Calculated properties

[PET-OMAD-S (machine-learned potential)] La2YScGa4 in P4/mmm: E_f = -0.61 eV atom⁻¹